compound & case & functional & remark & closest bonding distance of adsorbate Br to surface Ti [Å] \\
\hline
HBr adsorbed on bare C54-TiSi2(001) & coverage 0.64 per nm², intact & RPBE & the thin slab distorts; the surface is metastable, as it has a lower form; at best metastable, as a reacted form is lower in r2SCAN+rVV10 & 2.89 \\